First-principles data

* zinc germanium phosphide (space group P-4m2, No. 115): r²SCAN lattice parameter a 3.806 Å, lattice parameter c 5.477 Å, crystallographic density D_x 4.186 g/cm^3, avg. NN distance r_NN 2.340 Å, distance from phosphorus to the closest atom in its first coordination shell 2.335 Å, maximum distance from P to its first-shell neighbors 2.354 Å [lab value: ZnGeP2 (chalcopyrite, I-42d): density 4.175 g/cm³]
* InAlS3 (indium aluminum sulfide) (space group R32, No. 155): LDA hole eff. mass (directional harmonic avg.) 0.652 mₑ
* MnSi4 (space group Im-3m): GGA-PBEsol (remark: without LO-TO splitting) highest optical phonon frequency at Γ 524 cm^-1
* zinc silicon nitride (space group P3m1, No. 156): MACE-MPA-0 (machine-learned potential) (remark: without LO-TO splitting) highest optical phonon frequency at Γ 963 cm^-1
* Lu4S2TeSeH4 (space group C2/m): PET-OMAD-S (machine-learned potential) volume 15.0 Å^3/atom
* GaB2P3 (space group P3m1, No. 156): r²SCAN calculated E_gap 0.32 eV
* ordered MgSn0.5Si0.5N2 (space group I-42m, No. 121), under 4 GPa: GGA-PBEsol lowest optical-branch frequency at the BZ center (negative for an imaginary mode) 199.7 cm^-1, mean electronic dielectric constant ε_∞ 5.347, n_avg (long-wavelength limit, mean over directions) 2.312, birefringence Δn (n_e − n_o) -0.185
* VHfMoC3 (vanadium hafnium molybdenum carbide) (space group P-3m1, No. 164): PET-OMAD-S (machine-learned potential) G_H 161.8 GPa, Young's modulus (Voigt–Reuss–Hill average) 407.7 GPa, c11 492.3 GPa, c12 163.3 GPa, c13 196.1 GPa, c33 450.5 GPa
* ordered CuZn0.5Cd0.5VO4 (space group C2/m, No. 12): LDA enthalpy of formation -1.83 eV per atom
* GaAl2P3 (gallium aluminum phosphide) (space group Immm, No. 71): LDA (remark: without LO-TO splitting) highest optical phonon frequency at Γ 315 cm^-1
* V2Ir3Sn intermetallic (space group P4/mmm, No. 123): GGA-PBEsol lowest optical-branch frequency at the BZ center (negative for an imaginary mode) 47.68 cm^-1
* ordered Hf0.5Zr0.25Ti0.25N (space group P-6m2, No. 187): r²SCAN phonon resistivity ρ_ph perpendicular to c at room temperature 40.97 uOhm cm, phonon-induced electrical resistivity in the c direction at room temperature 13.88 uOhm cm, electron-phonon mass enhancement parameter λ 0.458, electronic mean free path at room temperature 6.655 nm
* W3VCN (space group Imm2, No. 44): GGA-PBEsol lowest optical-branch frequency at the BZ center (negative for an imaginary mode) 121.3 cm^-1
* Pd3Cu (space group P63/mmc): HSE06 calculated E_gap 0.00 eV
* BeInAlSeS3 (space group P1, No. 1): HSE06 average electron effective mass 0.26 mₑ
* Zr5Zn intermetallic (space group P-62m, No. 189), [1-100]–[11-20] shear strain: +1.5%: v2-sregTM density of states within about 0.2 eV of the Fermi energy 0.951 states/eV per atom